Calculations on ZnSnTeO6 in P42nm (temperature: 300) with r2SCAN yield a r2SCAN-BTE phonon thermal conductivity at 300 K, maximised over all directions of 14.69 W m⁻¹ K⁻¹, a κ_L (avg., isotopically pure, 300 K, r2SCAN-BTE) of 14.66 W m⁻¹ K⁻¹, a 4-phonon to total scattering rate ratio for heat-carrying modes (phonon BTE, r2SCAN, 300 K) of 6.0 %, a phonon mean free path at 50% cumulative lattice thermal conductivity at 300 K (BTE, r2SCAN) of 59.1 nm, a κ_lat along the a axis at 300 K from the phonon Boltzmann equation in r2SCAN of 14.07 W m⁻¹ K⁻¹ and a BTE-calculated b-direction phonon thermal conductivity κ_ph at 300 K in r2SCAN of 14.07 W m⁻¹ K⁻¹. Calculations on Mn2Fe3Co3 in Pmmm with r2SCAN yield an atomic volume of 11.8 Å3/atom. Calculations on A15 Mo3Ge in Pm-3n with G₀W₀@r²SCAN yield a G0W0 electron lifetime at 2 eV of 9.3 fs, an inelastic mean free path of electrons at 2 eV from one-shot GW of 3.1 nm, an inelastic mean free path of electrons at 5 eV from one-shot GW of 0.8 nm, an inelastic lifetime τ of 2 eV holes in the G0W0 approximation of 15.2 fs and a hot-hole inelastic mean free path λ_h at 2 eV from one-shot GW of 4.3 nm. Calculations on In3Ac in Pm-3m with PBEsol yield a total magnetic moment per atom of 0.00 μB per atom. Calculations on Ga2GeO5 in Pbcm with r2SCAN yield a modulus of rigidity of 47 GPa and a modulus of elasticity of 121 GPa. Calculations on BSF7 in I23 with a learned potential, harmonic, on a structure that the potential relaxed and DFT didn't yield a frequency of the softest zone-centre optic mode with a machine-learning interatomic potential (negative when imaginary) of 37 1/cm, a highest Γ-point phonon frequency without LO-TO splitting (machine-learning potential) of 1205 1/cm, a lowest phonon frequency at cell-doubling wavevectors from a machine-learning potential (negative if imaginary) of -6 1/cm and a highest phonon frequency from a machine-learned interatomic potential of 1229 1/cm. With r²SCAN+rVV10, we obtain for AlSbSe3 in Cmc2_1 a theoretical density of 4.65 g/cm^3, an energy above the convex hull of competing phases of 32 meV/atom and a cohesive energy of 3.54 eV atom⁻¹. Calculations on Cu13Mg6Co3InSb3O26 in R3 with r²SCAN+U yield a theoretical density of 5.68 g/cm^3. Calculations on Lu2TeS2 in Immm (gap: HSE06, wavelength: 589, thickness: 500) with r²SCAN with spin-orbit coupling, by independent particles and with the shift to HSE06's gap yield a spread in the absorption edge across light polarizations with SOC of 0.16 eV, an optical absorption coefficient at 589 nm including spin-orbit coupling of 0 per μm, a maximum theoretical photovoltaic efficiency of a 500 nm thick absorber layer including spin-orbit coupling of 6.1 % and a high-frequency dielectric constant in the independent-particle approximation with spin-orbit coupling of 6.53. With r²SCAN+DMFT at 600 K with a fixed double counting, paramagnetic, with an assumed rate for phonons, we obtain for ZnCo in C222_1 (double counting: fixed, bands: r2scan, kelvin: 600) an electrical resistivity at 600 K from dynamical mean-field theory of 145 μΩ-cm. With r2SCAN, we obtain for the (010) surface of LiFe2Ru6Al3 in Immm a surface formation energy of 2.32 J/m^2. With r2SCAN, we obtain for Zn2Y3N4 in R-3m (spin-orbit: if heavy) a minimum over directions of the phonon-limited resistivity ρ at 300 K (r2SCAN, with SOC correction if any) of 14.27 μΩ-cm, a maximum-to-minimum directional resistivity ratio from r2SCAN with any spin-orbit coupling correction of 29.02, an electrical resistivity due to phonon scattering at 77 K in the Ziman approximation, using r2SCAN with any correction for spin-orbit interaction of 1.27 μΩ-cm, a temperature coefficient of resistivity (TCR) due to electron-phonon scattering at 300 K of 0.460 % per K, a τ_Drude (300 K, r2SCAN, SOC-corrected where applicable) of 19.1 fs and a plasma frequency ω_p (r²SCAN, with any spin-orbit correction) of 3.49 eV. Calculations on Sn2CaSrO6 in Pmmn with HSE06 yield an atomic volume of 12.7 Å3/atom. Calculations on ReMoTaCsTe3 in P2_1/m with r2SCAN yield an enthalpy of formation of -0.62 eV atom⁻¹. With r2SCAN, we obtain for Ga2ZnGeN4 in Cmc2_1 (temperature: 300) a κ_L along c at 300 K (r2SCAN-BTE) of 101.93 W m⁻¹ K⁻¹. With hybrid HSE06, quasi-harmonic to first order, we obtain for beta-manganese sulfide in F-43m a mean linear thermal expansivity α_V/3 at 300 K from HSE06 of 3.5 ppm/K, a HSE06 mean CLTE, 300 K to 1000 K of 4.3 ppm/K, an average Grüneisen parameter at 300 K (HSE06) of 0.36 and a thermal pressure coefficient γ_V at 300 K calculated with HSE06 of 0.62 MPa/K. With r²SCAN's bands fitted to HSE06's (with spin-orbit coupling), we obtain for ScAgTe2 in P-42_1m an energy gap E_g of the band structure used, at the HSE06+SOC level of 0.91 eV. Calculations on chalcopyrite BeGeN2 (temperature: 300, mass of: Be, mass: 72.6) with Boltzmann equation in r²SCAN+rVV10, with Be's mass set to 72.6 yield a directionally averaged κ_L at 300 K from the r2SCAN phonon BTE with one element's mass altered of 67.21 W m⁻¹ K⁻¹, a phonon thermal conductivity κ_ph in the highest-κ direction at 300 K, from the Boltzmann equation with r2SCAN and a modified mass for one element of 72.59 W m⁻¹ K⁻¹, a lowest directional κ_L at 300 K (r2SCAN, phonon BTE, mass of one element altered) of 64.52 W m⁻¹ K⁻¹, a r2SCAN-BTE phonon thermal conductivity anisotropy factor (highest/lowest direction) at 300 K after changing the atomic mass of one element of 1.13, an orientationally averaged lattice thermal conductivity κ_l at 300 K with monoisotopic elements and mass substitution on one species (Peierls–Boltzmann equation, r2SCAN) of 70.90 W m⁻¹ K⁻¹ and a mean fractional linewidth ⟨Γ/ω⟩ at T = 300 K from the phonon BTE (r2SCAN, one element assigned a different mass) of 0.50 %. Calculations on MgAg4Cd3 in Im-3m with r2SCAN yield a total magnetic moment per atom of 0.00 μB per atom. With time-dependent r²SCAN, we obtain for RuW2B6 in Cmcm a position of the main maximum of −Im(1/ε) in TD-DFT of 26.1 eV. Calculations on MgPb3SeS3 in I-43m with r²SCAN+rVV10 yield a theoretical density of 6.86 g/cm^3 and a cohesive energy of 3.75 eV atom⁻¹. Calculations on the (0001) surface of Th4CSe3 in R-3m with r2SCAN yield a surface formation energy of 1.23 J/m^2. Calculations on KPd2Se3 in P-3m1 with HSE06 yield a computed minimum direct energy gap of 1.29 eV. Calculations on TiTe2O6 in P2_1 with r²SCAN+rVV10 yield a modulus of rigidity of 33 GPa and a modulus of elasticity of 81 GPa.